Simulation summary

## indium copper oxide InCu3O2 [Ibam, #72], Cd at the In position, 16.7% Cd-doped
OFR2 results
density of states N(E) averaged over approximately E_F ± 0.4 eV: 0.211 states/eV per atom